Simulation summary

According to LAK on r2SCAN geometries, a Zn atom (bonded to 5 O at 1.93 to 2.14 Å) in low-density a-InGaZnO$_{4}$ model with ρ = 5.53 g·cm⁻³ (defect-free, quenched sample 6) (remark: such values missed their lab check; a learned potential made the glass) has a ⁶⁷Zn quadrupolar coupling constant C_Q of 17.7 MHz.